Calculated properties

barium metavanadate [P2$_{1}$/c, no. 14] by DFT-r2SCAN (remark: has imaginary modes) => minimum phonon frequency (negative if imaginary) -27 cm^-1, max. phonon frequency 989 cm^-1, highest LO phonon frequency at Γ 989 cm^-1
CoGeOS [P2$_{1}$/m, no. 11] by r2SCAN+rVV10 (remark: has imaginary modes) => minimum phonon frequency (negative if imaginary) -207 cm^-1, max. phonon frequency 672 cm^-1, highest LO phonon frequency at Γ 640 cm^-1
Bi$_{2}$O$_{6}$Te [Cmce, no. 64] by DFT-r2SCAN (remark: has imaginary modes) => minimum phonon frequency (negative if imaginary) -112 cm^-1, max. phonon frequency 811 cm^-1
BaNd2Mn2O7 [I4/mmm] by r2SCAN+U (remark: has imaginary modes) => minimum phonon frequency (negative if imaginary) -102 cm^-1
indium manganite [P6$_{3}$/mmc, no. 194] by r2SCAN+U (remark: has imaginary modes) => minimum phonon frequency (negative if imaginary) -41 cm^-1, max. phonon frequency 721 cm^-1
F$_{6}$LiMnTi [P321, no. 150] by r2SCAN+U (remark: has imaginary modes) => minimum phonon frequency (negative if imaginary) -19 cm^-1, max. phonon frequency 618 cm^-1, highest LO phonon frequency at Γ 618 cm^-1
Ba4SrFe5O15 [P4/mmm] by r2SCAN+U (remark: has imaginary modes) => minimum phonon frequency (negative if imaginary) -50 cm^-1
Lu$_{2}$O$_{5}$Ti [C2/c, no. 15] by DFT-r2SCAN (remark: has imaginary modes) => minimum phonon frequency (negative if imaginary) -121 cm^-1, max. phonon frequency 733 cm^-1, highest LO phonon frequency at Γ 732 cm^-1